- YAuO2 in P63/mmc, La substituting for Y, 1 in 8: rVV10 (remark: doubtful: it includes the strain energy of another functional's geometry) substitution energy 0.57 eV